cesium nickel oxide (CsNiO2) in Cmcm / r²SCAN+rVV10 (remark: the magnetic order is undecided) / largest site-resolved magnetic moment 0.63 Bohr magnetons / μ_0M_s 0.00 T
lutetium rhodium germanide (Lu2Rh3Ge) in R-3m / r2SCAN / average volume per atom 17.0 Å3/atom
RuSr2O3Br in Pmc2_1 / r²SCAN+rVV10 / theoretical bandgap 0.00 eV
MgH5B in F222 / r2SCAN / volumetric mass density 0.67 g cm⁻³ / E_hull (compound itself excluded from the hull) 59 meV atom⁻¹ / atomization energy per atom 2.99 eV/atom
palladium trichloride in C2/c / r²SCAN+rVV10 / largest site-resolved magnetic moment 0.88 Bohr magnetons / μ_0M_s 0.13 T
WO2Cl in C2/m / r2SCAN / average volume per atom 18.1 Å3/atom
AlZn2AsN4 in I-4 / r²SCANh / theoretical smallest direct gap 3.51 eV / volumetric mass density 5.42 g cm⁻³
Gd2HgSe4 in I-42d / r2SCAN / largest site-resolved magnetic moment 6.98 Bohr magnetons / μ_0M_s 0.00 T / magnetic energy difference ΔE = E_other − E_FM (lowest-energy other order) -1 meV per magnetic atom
ScMn2Sn intermetallic in Fm-3m / r2SCAN / average volume per atom 17.6 Å3/atom
MgZr3Os2 intermetallic in P4/mmm / r2SCAN / net magnetization 0.00 μB/atom
cesium chromium fluoride (CsCrF6) in R-3m / r²SCAN+U (remark: the magnetic order is undecided) / largest site-resolved magnetic moment 0.87 Bohr magnetons / μ_0M_s 0.08 T / magnetic energy difference ΔE = E_other − E_FM (lowest-energy other order) 0.0 meV per magnetic atom
Nb5Ga3 intermetallic in I4/mcm / r2SCAN / volumetric mass density 8.32 g cm⁻³ / E_hull (compound itself excluded from the hull) 10 meV atom⁻¹ / atomization energy per atom 5.50 eV/atom / density of states at the Fermi level 0.52 per eV per atom